Calculated properties

Task: estimate the DFT-r2SCAN result for a Ga atom (bonded to 4 O; 3.63 Å from the defect) at interstitial H (charge -1; as H on metal; nearest metals Zn at 1.7 Å, Zn at 1.7 Å, Zn at 2.6 Å, Zn at 2.8 Å and Zn at 3.3 Å) in am-InGaZnO4 (remark: such values missed their lab check; a learned potential made the glass; usually not the lowest form at this charge; includes a lasting rearrangement of the glass).
Answer: ⁷¹Ga quadrupolar coupling constant C_Q 12.1 MHz and electric-field-gradient (EFG) asymmetry η 0.81

Task: estimate the r²SCAN+rVV10 result for wurtzite AlN with Mn replacing Al at the 180° domain wall on (10-10) (inversion domain boundary of zigzag IDB* type, charge state -1, wall area per defect 93 Å²) (remark: not checked against measurements; uncorrected for its images' field, which can attract the wall).
Answer: defect binding energy at the domain wall, where positive values favor binding 0.040 eV and absolute value of the defect energy difference between the two domains 0.000 eV

Q: What does CCSD(T)//ωB97X-D3(BJ) give for gaseous AlCl2(OEt) (name: dichloro(ethoxo)aluminium) (remark: not checked against measurements)?
A: The IP_vert is 11.04 eV, the adiabatic ionization energy is 10.23 eV, the EA (adiabatic) is 0.91 eV and the vertical detachment energy (VDE) of the anion is 2.33 eV.

Task: estimate the DFT-HSE06 result for interstitial tin within the layer of free-standing single-layer 1T-SnS2 (remark: the same atoms are lower as another defect; not checked against measurements).
Answer: neutral formation energy referenced to α-Sn 2.20 eV, neutral-state formation energy at the Sn-rich chemical potential limit 2.20 eV and neutral-state formation energy at the S-rich chemical potential limit 3.55 eV